formula	space group	system	functional	remark	result
Ta$_2$Nb$_2$CuAgAl$_{10}$	I4/mmm	(001) plane strained biaxially by +1%	PET-MAD-S 1.6 (machine-learned potential)	-	energy relative to the unstrained structure 2.916 meV per atom; average in-plane normal stress (+ tensile, − compressive) 2.910 GPa
AuCuSn$_2$	P3m1	uniaxially strained by +2% along [0001], zero transverse strain	PBEsol	doubtful	energy relative to the unstrained structure 4.169 meV per atom; axial stress under uniaxial loading (tensile positive) 3.401 GPa